First-principles data

ωB97M-V/SMD//B3LYP-D4 predicts that the aqueous oxidation of the Si-H bond of Si-H at a corner of a ten-atom cage cut from silicon and capped with H, as on a (111) face (a cluster model of silicon) by ClO⁻ (3 further explicit waters, etchant at 1 mol/L, multistep oxidation) (remark: this method missed its lab check; only the oxidant's O transfer was searched, and its Cl transfer may be much faster) has a Gibbs energy barrier at 25 °C (largest rise from the reactants or any minimum reached first) of 94.0 kJ/mol, a log10 of the Eyring rate per bond in s⁻¹ (25 °C, 1 mol/L of etchant) of -3.7 and a log10 of the second-order Eyring rate constant per bond in L mol⁻¹ s⁻¹ (25 °C, dilute limit) of -3.7.
r²SCAN+rVV10 predicts that the band of the antisymmetric N-H stretch of NH2 bonded to two Ir (2 modes per cell) at the reacting site after the step N2H4 → NH2* + NH2* (N2H4 dissociates at its N-N bond) on Ir(111) with no preadsorbed species (1.0 nm² cell) (remark: such values missed their lab check in r2SCAN+rVV10; the product may have lower forms) has a harmonic wavenumber (intensity-weighted mean) of 3513 cm-1, an anharmonic wavenumber (Morse estimate) of 3344 cm-1 and a harmonic wavenumber with D in place of H of 2594 cm-1.
DFT (r2SCAN) gives monoclinic P21/c ZrO$_{2}$ with 12.5% cation-site Pr doping and 3.12% of O sites vacant for charge compensation (stress-free, one quasi-random Zr28Pr4O62 cell) a mean static permittivity (at fixed strain) of 20.9, a lowest principal static permittivity (at fixed strain) of 17.8, a middle principal static permittivity (at fixed strain) of 21.5 and a highest principal static permittivity (at fixed strain) of 23.2.
PBEsol on r²SCAN geometries gives substitutional Na on the Zr site in amorphous Zr$_{41}$Si$_{11}$N$_{48}$ (mean over sites) (remark: not checked against measurements; a learned potential made the glass; other atoms move most in some hops; some hops don't start from their lowest state; sites were chosen for an easy hop of the host's atom) a barrier to hop into a neighbouring Zr vacancy of 0.42 eV.
DFT (r2SCAN) gives an In atom (bonded to 5 O; 3.96 Å from the defect) at interstitial H (charge -1; as H on metal; nearest metals In at 1.7 Å, In at 2.5 Å, In at 3.1 Å, In at 3.3 Å and In at 3.4 Å) in amorphous In-Zn oxide (In:Zn = 5:1) (remark: not checked against measurements; a learned potential made the glass; usually not the lowest form at this charge; includes a lasting rearrangement of the glass; without the cell's charged background, about 0.2 eV higher per unit of positive charge; with the core hole its sign may differ) an initial-state In 1s binding-energy shift (relative to its element's mean in the defect-free film) of -0.33 eV and an initial-state In 1s binding-energy shift (relative to the same atom without the defect) of -0.08 eV.
RPBE gives an ordered alloy with Cr on 1 of 16 Ru sites in Ru in P6$_{3}$/mmc (neutral Ru15Cr cell of symmetry P-6m2) a mean lattice constant a (of the host's cell) of 2.727 Å and a mean lattice constant c (of the host's cell) of 4.301 Å.
r²SCAN on r²SCAN+rVV10 geometries gives the reaction Na-O + H2 → Na-H + H-O of one molecule with one Na-O bond in Na$_{2}$Si$_{2}$O$_{5}$ in non-crystalline form (at one 2.34 Å bond picked for a low transition state and for a low product, with the attacked Na bonded to 4 O, and the leaving O to 1 Si and 3 Na at angles of 101°, 104° and 135° to the bond) (remark: the same calculation in r2SCAN+rVV10 missed its lab check on reaction energies; a learned potential made the glass; other bonds change too; the search is unsure in glasses with a metal; the attacked bond doesn't fully break) a reaction energy (from the free gas and the empty glass, negative if favourable) of 0.64 eV.
harmonic transition-state theory on optB88-vdW//rev-vdW-DF2 gives the reaction acac* → CH3C(CH)O* + CH3CO* on Al/Cu-terminated η2-CuAl(001) (axes b < c < a) (acac: acetylacetonate) (remark: the same calculation in rev-vdW-DF2 missed its lab check on barriers) a log10 of the forward rate constant in s⁻¹ (200 °C) of 8.1, a log10 of the forward rate constant in s⁻¹ (300 °C) of 8.6, a log10 of the forward rate constant in s⁻¹ (400 °C) of 9.1 and a log10 of the backward rate constant in s⁻¹ (300 °C, per site at unit coverages) of 7.3.